Computed values

## diffusion of the interstitial H along the Σ3 (112)[1-10] symmetric tilt grain boundary in CsCl-type NiAl
GGA-PBEsol results
remark: not checked against measurements
segregation energy referenced to the identical defect in bulk NiAl (negative values favor segregation): -0.33 eV